3R-MoSSe (R3m) / r²SCAN+D3(BJ) / volume per atom: 19.1 Å3/atom
RhIr2V (P4/mmm, no. 123), ε_biax = +2% in the (110) plane / DFT-r2SCAN (remark: doubtful) / lowest zone-centre optic mode frequency (negative when imaginary): 70.62 cm⁻¹
GaCuSr2 (R3m, no. 160) / DFT-PBEsol (remark: doubtful) / avg. Fermi velocity vF: 2.796 10⁵ m/s
Ga3In3Co4Mn2 (I4/mmm, no. 139) / rVV10 / magnetization M: 0.42 μ_B/atom
ScZrRuCo (F-43m), on the lattice of ScZrRuIr / MS-B86bl / magnetization M: 0.14 μ_B/atom
ScLu2Li3Se6 (P-31m, no. 162) / MACE-MPA-0 (machine-learned potential) / Voigt–Reuss–Hill shear modulus: 25.17 GPa / Hill Young's modulus EH: 63.17 GPa / elastic constant C11: 97.40 GPa / elastic constant C12: 29.29 GPa / elastic constant C13: 11.00 GPa / elastic constant C33: 91.29 GPa
AlGa2MgCa (F222, no. 22) / DFT (LDA) / volume per atom: 20.0 Å3/atom
Pd2P4S11O (P2, no. 3) / MACE-MPA-0 (machine-learned potential) / formation energy: -0.31 eV atom⁻¹
AlGa2PTe3 (Cm, no. 8) / DFT-r2SCAN / volume per atom: 27.9 Å3/atom
HfCa6Se7S (I4mm, no. 107) / DFT-PBEsol / polycrystalline longitudinal elastic wave velocity vl: 4.523 km/s / polycrystalline transverse sound velocity: 2.682 km/s / θD from the mean sound velocity: 298.8 K
Hg2AuBSe4 (I-4, no. 82) / DFT-r2SCAN / calculated bandgap energy: 0.00 eV
Zn5S2Se3 (R3m) / DFT-r2SCAN (remark: doubtful) / κL,c(300 K): 11.06 W m-1 K-1